{"compound": "InS", "space_group": "R3m", "system": "sheet, 2 layers", "method": "PBE+D3(BJ)", "cleavage energy [J m-2]": 0.31}
{"compound": "NbO (niobium monoxide)", "space_group": "Pm-3m", "system": "V_O⁰ defect, cell size N_atoms = 24", "method": "GGA-PBEsol", "average nearest-neighbor outward relaxation at the defect site [Å]": -0.091, "maximum displacement of a host atom from its unrelaxed position [Å]": 0.091}
{"compound": "In2GaAsSb2", "space_group": "Imm2", "system": "Cd_In defect, with 25% cadmium", "method": "r²SCAN", "a-axis lattice constant [Å]": 4.262, "b-axis length [Å]": 13.38, "unit cell dimension c [Å]": 6.387, "average distance from the dopant site to its 4 nearest neighbors [Å]": 2.762, "relative variation of the volume per atom [%]": -1.294}
{"compound": "K2H4PN", "space_group": "Pm", "method": "r²SCAN", "remark": "doubtful", "directional harmonic mean hole mass ⟨1/mh*⟩⁻¹ [mₑ]": 7.319}
{"compound": "MoN (molybdenum mononitride)", "system": "slab cut parallel to the (11-20) plane, thickness ~9 Å, W replacing the outermost Mo atoms", "method": "r²SCAN", "electron work function [eV]": 4.69}
{"compound": "Na3P2NO6", "space_group": "Imm2", "method": "HSE", "calculated energy band gap [eV]": 3.32}
{"compound": "CaF2-type nickel disilicide(111) surface", "system": "slab thickness = 15.7 Å", "experimental value": "NiSi2 (Fm-3m): work function = 5.03 eV", "method": "GGA-PBE", "electron work function [eV]": 4.61}
{"compound": "Pb2TiSnO6", "space_group": "P4mm", "system": "Bi substituting for Sn, 1 in 4", "method": "PET-OMat-S (machine-learned potential)", "substitutional energy [eV]": 1.99}
{"compound": "MoGeSi(110) surface", "space_group": "I4mm", "system": "slab thickness = 4.6 Å", "method": "optB88-vdW", "electron work function [eV]": 4.42}
{"compound": "hcp copper", "method": "rSCAN", "electronic density of states near the Fermi level (within about 0.2 eV) [states/eV per atom]": 0.315, "average Fermi velocity [10⁵ m/s]": 10.20}
{"compound": "beta-GaS", "space_group": "P63/mmc", "system": "sheet, 2 layers", "method": "r²SCAN+D3(BJ)", "cleavage energy [J m-2]": 0.27}
{"compound": "Ti2Mo3 intermetallic", "system": "slab cut parallel to the (100) plane, film thickness ~13 Å, {211}-oriented with respect to the parent cubic axes, Nb in place of the outermost Ti", "method": "RPBE", "remark": "doubtful", "electronic density of states near the Fermi level (within about 0.2 eV) [states/eV per atom]": 0.815}